First-principles data

formula; space group; case; theory; remark; result
SrAgTeF(100) slab; P4/nmm, No. 129; 6.4 Å thick film; GW (G0W0 from r2SCAN); -; computed band gap 2.09 eV
TaCoSi; F4̄3m, No. 216; Mo substituting for Ta (Mo_Ta), 1 out of 8; r2SCAN; -; "lattice constant a 5.581 Å; mean distance from the doped site to its 4 nearest neighbours 2.378 Å; change in volume per atom -0.574 %"
Ru10SiGe; C2/m; -; r2SCAN; -; volume 13.6 Å³/atom
Li₂PbSnS₂Se₂; C2, No. 5; P substituting for S (P_S), 1 out of 8; HSE06; -; substitution energy 2.56 eV
BaMg₃(110) slab; Fm3̄m, No. 225; 11.0 Å thick film; N12-SX; doubtful: it includes the strain energy of another functional's geometry; surface energy 0.62 J/m2
LaCe2In2; Imm2; -; PBEsol; -; "density 7.538 g/cm³; mean distance to the nearest neighbour 2.944 Å; lattice constant a 4.670 Å; lattice constant b 7.374 Å; lattice constant c 8.301 Å; mean distance from La to its 9 nearest neighbours 3.445 Å"
Nb₃Ru; Pm3̄n, No. 223; Ta substituting for Nb (Ta_Nb), 1 out of 24; HSE06; -; density of states within about 0.4 eV of the Fermi level 0.530 states/eV per atom
BaPt₄Si₄; -; (100) slab, around 13 Å in thickness, indices relative to the ordered structure's axes, outermost Pt exchanged for Cu; HISS+SOC; -; work function 4.07 eV
In₂GaAl₃Sb₆; P1, No. 1; neutral Ga-on-In antisite (Ga_In) (site 2 of 2), 36-atom host supercell; HSEsol; -; "computed widest gap near the Fermi level 1.100 eV; computed gap between filled and empty levels 1.100 eV"
ordered Rb₂In₀.₅Ga₂.₅; Imm2, No. 44; -; SCAN+rVV10; doubtful: the gap is so narrow that the bands may be crossed or inverted; computed band gap 0.06 eV
KRb₂Ag₃O₆; P2/m, No. 10; -; r2SCAN; -; volume 16.8 Å³/atom
RbCu₂I₃(100) slab; Pnma, No. 62; 13.9 Å thick film; PBEsol+D3(BJ); -; electron affinity 2.38 eV
NaLi₂LaBi₂; C2/m, No. 12; neutral missing Na atom (V_Na), 24-atom cell, μi = μi(pure element); HSE06; doubtful: it includes the strain energy of another functional's geometry; formation energy 1.18 eV
InSb; P3m1; Sn substituting for Sb, 1 in 18; BEEF-vdW; -; computed gap between filled and empty levels 0.000 eV
ScCuOS(112̄0) slab; R3̄m, No. 166; 7.2 Å thick film; HSE06; -; electron affinity 3.39 eV
Cd2Sn2Bi3Sb; C2; -; BEEF-vdW; doubtful: it includes the strain energy of another functional's geometry; formation energy 0.06 eV/atom
Ba₄SnTe₃S₁₂; Pm, No. 6; -; PBEsol; doubtful: the cell and its end members may not have kept one structure; energy of mixing from BaTeS3 and BaSnS3 in the Pnma structure 19.14 meV/atom
ScCoPdAl(110) slab; F4̄3m, No. 216; 6.5 Å thick film; mBEEF; -; net magnetic moment 0.26 μB/atom
InSn₂Te₃(112̄0) slab; P3̄m1, No. 164; 4.4 Å thick film; PBEsol; -; work function 4.12 eV
RhNiCuZn; F-43m; (110) surface, 4.1 Å film; PBEsol+SOC; -; net magnetic moment 0.22 μB/atom
MgHfZrAg; P4mm; (110) surface, 8.9 Å film; r2SCAN; -; density of states within about 0.2 eV of the Fermi level 0.851 states/eV per atom
Rb₂VF₂Br₄(101) slab; I4/mmm, No. 139; 11.6 Å thick film; LDA+U; -; ionization energy 6.41 eV
TiTaNbRu₃(110) slab; P4mm, No. 99; 8.6 Å thick film; TASK; -; work function 4.35 eV
Pd3Ag; P63/mmc; -; vdW-DF-cx; -; density of states within about 0.2 eV of the Fermi level 1.195 states/eV per atom
Mo₂Al; P3̄m1, No. 164; -; EAM (force field); without LO-TO splitting; highest zone-center phonon frequency 279 cm-1
Ti2CuAl3; P63/mmc; (10-10) surface, 4.4 Å film; PBEsol; -; net magnetic moment 0.25 μB/atom
ordered In₀.₃₇₅Ga₀.₅Al₀.₁₂₅As; Pm, No. 6; -; PBEsol; -; volume 24.7 Å³/atom
K2MgSnS4; I-42m; -; PBEsol; -; volume 24.3 Å³/atom
Zr₄NbC₅; R3̄m, No. 166; N substituting for C (N_C) (site 1 of 3), dopant: N, 20%; r2SCAN; -; "lattice constant a 3.284 Å; lattice constant c 40.12 Å; mean distance from the doped site to its 6 nearest neighbours 2.342 Å; change in volume per atom -1.426 %"
Pt₄GaSi; P4/mmm, No. 123; Cu substituting for Ga (Cu_Ga), 1 out of 4; PBEsol; -; substitution energy 1.83 eV
SbSeO; C2, No. 5; free-standing 2D crystal, number of layers: 1; rVV10; -; "mean distance to the nearest neighbour 2.159 Å; height between the outermost atoms 1.925 Å; lattice constant a 3.777 Å; lattice constant b 14.98 Å"
Hf₈C₃N₃S₂; P3̄m1, No. 164; neutral missing N atom (V_N) (site 1 of 2), 48-atom host supercell; PBEsol; -; density of states within about 0.4 eV of the Fermi level 0.307 states/eV per atom